Calculated properties

Compound & Symmetry & Functional & Result \\
\hline
CuMgScS3 & R3m & r²SCAN+rVV10 & K$_{0}$ 84 GPa \\
LiAgCrF$_{6}$ & No. 5 & r²SCAN+U & cell volume per atom 11.9 Å³/atom \\